Calculated properties

| formula | case | method | remark | smallest-magnitude principal value of the ⁹¹Zr hyperfine tensor [MHz] | zirconium-91 principal hyperfine coupling (intermediate in magnitude) [MHz] | ⁹¹Zr principal hyperfine coupling constant of largest magnitude [MHz] |
|---|---|---|---|---|---|---|
| baddeleyite (zirconia) | Se substitutional on O, charge -1, spin 1/2, on the O site with 3 Zr at a mean 2.09 Å, about C1 symmetry, nucleus: Zr with 6 O at 2.14 to 2.27 Å and 1 Se at 2.49 Å, with the most spin | HSE06 | hardly checked against measurements for such a metal; much of the isotropic part may be the PAW potential's error; the isotropic part is numerically unsure by about 3 MHz; the orbital term is left out, and may be large; the isotropic part lacks core polarization | 39.4 | 56.6 | 78.9 |